At the HSE06 level, Nb4W2Si3Ge [Amm2] shows a cell volume per atom of 15 Å3/atom.
According to SOGGA, a Te$_{\mathrm{S}}$ center in tavorite LiFeSO$_4$F (1/4 substitution) (remark: doubtful: it includes the strain energy of another functional's geometry) has an energy of substitution of 1.7 eV.
According to PET-OMat-S (machine-learned potential), a v$_{\mathrm{Se}}^{0}$ center (site 6 of 7) in Cd$_7$HgSe$_7$Te [Cm] (32-atom host supercell, chemical potentials taken from the elemental phases) has an energy of formation of 1.7 eV.
According to HSE06, a neutral O interstitial in Zr5N2 [P-1] (28-atom cell) has a density of states within about 0.4 eV of the Fermi energy of 0.439 states/eV per atom.
At the r²SCAN level, intermetallic Rh$_2$In$_2$Sn [P4/mbm] shows an enthalpy of formation of -0.4 eV per atom.
According to HSE06, an In$_{\mathrm{Mn}}$ center in tetragonal MnV$_2$O$_4$ [I4$_1$/amd] (1/4 substitution) (remark: not the ground state) has a total spin magnetic moment of the cell of 32 Bohr magnetons and a highest spin magnetic moment among all atomic sites of 4.527 Bohr magnetons.
According to PBEsol, intermetallic PdAg$_3$ [Pmmn] has an enthalpy of formation of 0.0 eV per atom.
At the r²SCAN level, intermetallic Ru$_7$Rh$_5$ [P3m1] shows a density of states within about 0.4 eV of the Fermi energy of 1.005 states/eV per atom.
According to HSE06, the (10$\bar{1}$0) surface plane of intermetallic Mg$_5$Bi [P$\bar{6}$2m] (9.6 Å thick film) has a computed E$_g$ of 0.0 eV.
At the OFR2 level, cesium potassium rhodium fluoride (CsKRhF$_6$) [P3m1] (remark: doubtful: it includes the strain energy of another functional's geometry) shows an E$_{mix}$ (ref. Cs$_2$RhF$_6$ and K$_2$RhF$_6$, both P$\bar{3}$m1) of 18.59 meV per atom.
According to r²SCAN, the (11$\bar{2}$0) surface plane of cadmium zinc sulfide (Cd$_4$ZnS$_5$) [R3m] (8.1 Å thick film) has a computed E$_g$ of 2.2 eV.
At the r²SCAN+rVV10+SOC level, lead cadmium selenide (Pb$_2$CdSe$_3$) [P$\bar{3}$m1] shows an average electron effective mass of 0.15 mₑ.